| Compound | Space group | Case | Functional | Remark | Result |
|---|---|---|---|---|---|
| free-standing rutile (P42/mnm) SnO2(110) slab with 4 cation layers | - | 2×1 supercell, 2 HF adsorbed on each surface per 43 Å² cell | r2SCAN+rVV10 | not checked against measurements | γ_surf (mean of both faces, relative to the crystal and free HF at 0 K) -0.12 J m⁻²; energy with respect to bulk rutile (P42/mnm) and gas-phase HF at 0 K -39.6 meV per cation; mean HF uptake energy per molecule, relative to the adsorbate-free film (negative if downhill) -2.191 eV |
| alpha-quartz SiO2 | P3221 | defect pair of P on the Si site and an O interstitial, net spin moment: 1 μB for charge 0, 0 μB for charge -1, metastable defect configuration for charge 0 | HSE06 | such energies were too low in their lab check | vertical emission energy for radiative electron capture at charge state 0 2.74 eV; vertical photoionization energy for electron emission from charge state -1 6.92 eV; classical (Franck-Condon) emission energy for radiative hole capture at charge -1 0.90 eV; vertical absorption energy for exciting a valence band electron to the defect at charge 0 5.08 eV |
| Ga2O3 in the amorphous phase | - | Ga atom (bonded to 4 O; to 5 O without the defect; 3.44 Å from the defect) at an O vacancy holding two H (charge 0; as two H on metals; the missing O was bonded to 3 Ga; nearest metals Ga at 1.9 Å, Ga at 2.2 Å, Ga at 2.6 Å, Ga at 2.7 Å and Ga at 2.9 Å) | LAK on r2SCAN geometries | such values missed their lab check; a learned potential made the glass | C_Q(⁷¹Ga) -8.8 MHz |
| MoO3(C6H5O)(OH)²⁻ (aq) | - | distorted trigonal bipyramidal, singlet, ligand bound by 1 phenolic O; ligand, in any protonation state: phenolate | ωB97M-V/SMD//B3LYP-D4 with no outer waters | - | IAO charge on Mo 1.83 e; intrinsic atomic orbital charge on the phenolate ligand -0.76 e; ⟨q_IAO(O_oxo)⟩ -0.84 e; partial charge on the hydroxide ligand from intrinsic atomic orbital analysis -0.56 e; charge of the most positive hydrogen atom in the intrinsic atomic orbital basis 0.378 e |
| gas-phase dissociative electron attachment e⁻ + SbMe2(OiPr) → SbMe(OiPr) + CH3⁻ | - | - | CCSD(T)//ωB97X-D3(BJ) | not checked against measurements | 0 K thermochemical limit for the reaction 2.45 eV |
| amorphous mixed oxide of indium, gallium and zinc in the atomic proportions 1:1:4 | - | O atom (bonded to 1 Ga and 3 Zn; 3.00 Å from the defect) at an O vacancy holding one H (charge -1; as H on metal; the missing O was bonded to 2 Ga and 2 Zn; nearest metals Zn at 1.3 Å, Ga at 1.9 Å, Ga at 2.4 Å, Zn at 2.5 Å and Zn at 2.9 Å) | r2SCAN | such values missed their lab check; a learned potential made the glass; metals trap two of the electrons, and in HSE06 such forms are almost never as stable as charge +1 | oxygen-17 quadrupolar coupling C_Q -3.14 MHz; η (EFG) 0.47 |
| La2O3 glass | - | reaction La-O + H2O → La-OH + H-O of one molecule with one La-O bond, for one 2.45 Å bond chosen for a low-energy transition state, attacked La bonded to 6 O, leaving O bonded to 4 La at 91°, 102° and 152° to that bond | r2SCAN+rVV10 | barely checked against measurements; a learned potential made the glass; other bonds change too; probably about 0.2 eV too low, to judge by coupled cluster on molecules; the search is unsure in glasses with a metal; the attacked bond doesn't fully break | barrier height ΔE‡ relative to the infinitely separated molecule and glass -1.46 eV |
| Hf(NH2)I(ads) → HfI(ads) + NH2(ads) on mixed-terminated (Hf/N) HfN(100) | - | - | r2SCAN+rVV10//rev-vdW-DF2 | this method puts whole depositions too far uphill | ΔE of reaction with adsorbates at infinite separation 1.30 eV |
| baddeleyite (ZrO2) | - | Au on the Zr site, charge state 0, total spin 1/2, approximate point group C1 | DD-PBE0 on HSE06 geometries | this charge is never the stable one | sum of Au atomic spin populations 0.01 electrons; sum of O atomic spin populations 1.02 electrons; sum of Zr atomic spin populations -0.03 electrons |
| HfO2 | Pca21 | defect pair of F on the O site and Ti on the Hf site, charge +2, spin 1/2, on the O site with 3 Hf at a mean 2.10 Å, about C1 symmetry, nucleus: O with 1 Ti at 2.10 Å, 2 Hf at 2.16 to 2.33 Å and 1 O at 2.23 Å, with the most spin | r2SCAN on HSE06 geometries | the electron may be partly the host's own; in a test radical the isotropic part was over 25% off the all-electron value | isotropic part of the ¹⁷O hyperfine tensor -88.7 MHz; anisotropic ¹⁷O hyperfine coupling constant b (A∥ = a + 2b) -86.8 MHz |
| splitting of surface-bound SiHCl3 into adsorbed SiCl3 and one hydrogen adatom on the silicon-terminated (112) face of tetragonal MoSi2 precovered with 5.6 iodine atoms per square nanometer | - | 1.24 nm² of surface per periodic cell | harmonic transition-state theory on optB88-vdW//rev-vdW-DF2 | the same calculation in rev-vdW-DF2 missed its lab check on clean surfaces' barriers; the barrier may be too high, as the path starts above the reactants' lowest state; the surface itself rearranges; the layer rearranges into a higher form than its reference, and a lower one may exist; the search may have missed a lower arrangement of the layer; may be too fast, as any rise to the separated fragments isn't counted | log10 of the reactive sticking probability at 300 °C, assuming no blocking by the layer -19.2 |
| adsorbate-free Si(100) with buckled Si-Si dimers in a p(2×2) arrangement | - | N atom (in C8H24N4Ta; bonded to 2 C and Ta; one of 3 alike) of reacted Ta(NMe2)5 (split into C6H18N3Ta (on Si) and 2 × C2H6N (on Si)), adsorption density 0.85 nm⁻² | HSE06 ΔSCF on r2SCAN+rVV10 geometries | not checked against measurements; other products may be lower | N 1s core-level shift vs. N bonded to 2 C and Ta in gas-phase Ta(NMe2)5, averaged over 5 such atoms 1.44 eV |
| a-ZrO2/a-Al2O3 stack | - | Zr atom (bonded to 5 O at 2.01 to 2.19 Å and 1 Al at 3.15 Å; 2.1 Å from the defect's centre; 1.0 Å into the amorphous ZrO2 from the interface) at an O vacancy (charge 0; 0.1 Å into the amorphous Al2O3 from the interface) in a stack | r2SCAN ΔSCF on HSE06 geometries | atoms' shifts narrowly missed their lab check; one small model of the interface | Zr 3d BE shift vs. the same atom without the defect -0.61 eV |
| dissociation of adsorbed HCOOH to adsorbed CHOH and O on Ru(0001) with 2.5 preadsorbed acetylacetonate ligands per nm² | - | 1.59 nm² cell, acac: acetylacetonate | rev-vdW-DF2 | this method missed its lab check on clean surfaces' barriers | activation energy from the adsorbed reactant 0.74 eV; activation energy of the reverse reaction from the separately adsorbed products 1.38 eV |
| Ag | Fm-3m | dissolved Ni | PBEsol on r2SCAN geometries | the same calculation in r2SCAN missed its lab check on differences between solutes | equilibrium activation enthalpy of vacancy-assisted diffusion, with its most stable site as the zero of energy 2.00 eV |
| the reaction cyclo[CCCCCHCH]* → CCCHCHCC* on Si/Ti-terminated Ti5Si3(0001) | - | - | harmonic transition-state theory on rev-vdW-DF2 | this method missed its lab check on barriers; the program warned about an electronic state | log10 of the forward rate constant in s⁻¹ at 200 °C 2.3; log10 of the forward rate constant in s⁻¹ at 300 °C 4.4; log10 of the forward rate constant in s⁻¹ at 400 °C 5.8; log10 kb(300 °C) in s⁻¹, backward reaction -0.9 |
| Co atom dissolved interstitially in amorphous Zr2Al2O7 | - | defect charge -1, EF at mid-gap, mean over cells (lowest-energy site in each) | DD-PBE0 on r2SCAN geometries | not checked against measurements; a learned potential made the glass; an electronic state is unsure; this method may prefer other sites | solution energy relative to a free cobalt atom 0.78 eV |
| amorphous InGaZnO4 | - | In atom (bonded to 5 O; to 6 O without the defect; 2.05 Å from the defect) at an O vacancy holding one H (charge -1; as H on metal; the missing O was bonded to 3 In and 1 Zn; nearest metals In at 2.1 Å, In at 2.1 Å, In at 2.4 Å, Zn at 2.4 Å and Zn at 3.0 Å) | HSE06 on r2SCAN geometries | such values missed their lab check, which had only other elements; a learned potential made the glass; it may ionize in a larger cell; metals trap two of the electrons, and in HSE06 such forms are almost never as stable as charge +1 | C_Q(¹¹⁵In) 186 MHz |
| w-AlN | - | defect pair of B on the Al site and Si on the Al site, charge 0, C1 symmetry, atom: the defect's B, with 3 N as neighbours | r2SCAN | - | ωE (stiffest axis, all other atoms clamped) 709 cm-1; middle principal Einstein frequency of the atom with the rest of the lattice held fixed 706 cm-1; single-atom vibrational frequency in the softest direction with all other atoms frozen 566 cm-1 |
| In2O3 in the amorphous phase | - | O atom (neighbours In at 2.08 Å (which has 5 O), In at 2.12 Å (3 O), In at 2.15 Å (6 O); 2.79 Å from the defect) at an O vacancy (charge 0; the missing O was bonded to 3 In; nearest metals In at 1.8 Å, In at 2.0 Å, In at 2.6 Å, In at 3.5 Å and In at 3.8 Å) | LAK with a full core hole on r2SCAN geometries | such values missed their lab check; a learned potential made the glass; the structure isn't a minimum in HSE06 | change in oxygen K-edge X-ray absorption onset energy from that of the same atom without the defect -0.37 eV; O K-edge XAS spectral centroid relative to that of the same atom in the absence of the defect 0.11 eV |
| interfacial W replacing Ni in the CSL-matched NiAl(110)/AlN(000-1) interface with N-terminated wurtzite AlN | - | solute on an Ni site 2.9 Å from the interface, one per 0.93 nm², 8:11 cell match, 12.4° rotation, AlN strain 3.7% and -2.7% | r2SCAN | not checked against measurements; an idealized interface, with no sites tried inside the AlN | bulk-to-segregation-site energy difference for the solute, substitutional in bulk NiAl as reference (negative = exothermic segregation) -0.23 eV |
| 4H-SiC | - | defect pair of S on the C site and Sc on the Si site, 4H polytype, charge +1, on the C site with 4 Si at 1.89 Å and the Si site with 4 C at 1.88 to 1.89 Å, atom: Sc with 4 C at 2.07 to 2.37 Å, 1 S at 2.46 Å and 3 Si at 2.68 Å, part of the defect | HSE06 ΔSCF on r2SCAN geometries | such values missed their lab check, which had only other elements | Sc 2p XPS chemical shift vs. Sc on the Si site (q = -1) 0.65 eV |
| Be solute at the Σ5(310)[001] STGB in fcc Cu | - | area per solute atom of 0.81 nm² | PBEsol | only its sign in r2SCAN was checked against measurements | Rice-Wang ΔW_sep per solute, no solute migration to a better surface site after cleavage (< 0 embrittling) 0.53 eV |
| gaseous Sr(OH)2 | - | name: dihydroxostrontium | binary-encounter-Bethe (BEB) theory on G0W0 levels//ωB97X-D3(BJ) | not checked against measurements | total electron-impact ionization cross section at 10 eV 0.174 Å²; total electron-impact ionization cross section at 12 eV 1.02 Å²; total electron-impact ionization cross section at 15 eV 2.27 Å²; total electron-impact ionization cross section at 20 eV 4.15 Å²; total electron-impact ionization cross section at 30 eV 6.41 Å²; total electron-impact ionization cross section at 50 eV 8.24 Å² |
| wurtzite GaN | P63mc | Fe on Ga's site next to P on N's site, charge +1, spin 2, about C3v symmetry, nucleus: Ga with 4 N at 1.94 to 1.96 Å, 3.24 Å from the atom with the most spin, mean of 6 alike | DD-PBE0 on HSE06 geometries | may be spin-contaminated | ⁶⁹Ga quadrupole coupling constant -6.02 MHz; spin-up minus spin-down electron count in the atom's Voronoi cell 0.011 electrons |
| [Pd(C2H3O2)2(H2O)2] dissolved in water | - | square planar, singlet, ligand bound by 2 carboxyl O; ligand, in any protonation state: acetate | ωB97M-V/SMD//B3LYP-D4 with no outer waters | - | IAO charge on Pd 1.00 e; mean intrinsic atomic orbital charge per acetate ligand -0.59 e; mean IAO fragment charge per aquo ligand 0.09 e; charge of the most positive hydrogen atom in the intrinsic atomic orbital basis 0.434 e |
| zinc-blende GaAs | - | defect pair of Mg on the Ga site and the H interstitial, charge 0, Cs symmetry, local vibrational mode: the 3rd highest of 5, shared by the defect's Mg and H | r2SCAN | the cell may be too small | harmonic frequency shift on replacing the defect's hydrogen with deuterium -15.7 cm-1; H/D wavenumber ratio in the harmonic approximation on deuteration of the defect 1.041; harmonic wavenumber shift Δν̃ of the ²⁶Mg-labelled defect relative to the ²⁴Mg defect -7.5 cm-1 |
| ZrSi2 | Cmcm | C49 structure, axes c < a < b, in tension along [100], other stresses relaxed | r2SCAN | past the first instability in r2SCAN | stored elastic energy at 25% elongation 410.9 meV/atom |
| vapor-phase conversion of WHF5 and AlH3 into WH2F4 and AlH2F by exchange of ligands | - | - | ωB97M-V//ωB97X-D3(BJ) | - | κ_Eck at 100 °C for the highest-lying TS 1; κ_Eck at 200 °C for the highest-lying TS 1; κ_Eck at 300 °C for the highest-lying TS 1; κ_Eck at 400 °C for the highest-lying TS 1 |
| HfZrO4 | Pc | N interstitial, net spin moment: 1 μB for charge +4, 0 μB for charge +3, metastable defect configuration for charge +3 | r2SCAN | one charge is never the lowest (negative U); one charge would lose its carrier to a band; the host also self-traps holes; such energies were too low in their lab check | vertical absorption energy for exciting a valence band electron to the defect at charge +4 1.63 eV |
| wurtzite ZnO with Na on 25% of the cation sites and Al on 25% of the cation sites | - | stress-free, one quasi-random Zn24Na12Al12O48 cell | HSE06 | not checked against measurements | lattice constant a 3.301 Å; c-axis length 5.190 Å |
| the reaction Al(iPr-amd)(C2H5)2* → Al(C2H5)2* + iPr-amd* on Al/Cu-terminated θ-CuAl2(101) | - | iPr-amd: N,N'-diisopropylacetamidinate | r2SCAN+rVV10//rev-vdW-DF2 | this method puts whole depositions too far uphill | ΔE of reaction with adsorbates at infinite separation -0.14 eV |